Computed values

rev-vdW-DF2 gives an ordered monolayer of the carboxylic acid C12H22O2 (R-COOH → RCOO* + H*, R = undec-10-enyl, H* on a surface anion) on clean α-Al2O3(0001) surface (packing density 5.11 molecules/nm², 1 per supercell) (remark: this kind of calculation missed its lab check; such tilts were far too large) an off-normal tilt of the molecular chains of 28 degrees. rev-vdW-DF2 gives an ordered monolayer of the thiol C12H23F3S (R-SH → RS* + ½ H2, R = 12,12,12-trifluorododecyl) on bare Cu(100) (3.94 molecules per nm², 1 per cell) (remark: this kind of calculation missed its lab check; without the metal adatoms that real thiolates bind; such tilts were far too large) an off-normal tilt of the molecular chains of 46 degrees.